First-principles data

| formula | space group | system | theory | remark | S at carrier concentration 1e+18 cm⁻³ and T = 600 K [μV K⁻¹] | S at carrier concentration 1e+19 cm⁻³ and T = 600 K [μV K⁻¹] | S at carrier concentration 1e+20 cm⁻³ and T = 600 K [μV K⁻¹] |
|---|---|---|---|---|---|---|---|
| Y2ScIn3Te6 | C2/m | holes | r²SCAN + spin-orbit coupling | The undoped crystal's own electrons and holes change the coefficient by 10 μV/K or more up to 10¹⁹ per cm³ at 300 K, up to 10¹⁹ at 600 K and up to 10²⁰ at 900 K, and the second set's often at heavier doping and lower temperature too. Those values, of which some even have their sign reversed, hang on the overlap, and on giving electrons and holes the same relaxation time. r2SCAN can close a real gap. HSE06 gives these bands no gap | -13 | -6 | 41 |